Simulation summary

orthorhombic indium oxide (In2O3) (space group Pbca); HSE (remark: with a line 76% as strong at 63 cm⁻¹); wavenumber of the strongest Raman band above 50 cm⁻¹ at the HSE06 level: 171 1/cm